Calculated properties

Bi1 F8 Tl1 (P-1, #2)
functional: r²SCAN+rVV10
holes' distance to the next band at their edge: 0.22 eV
electrons' least distance to the next band, among the states near their edge: 2.98 eV
holes' least distance to the next band, among the states near their edge: 0.12 eV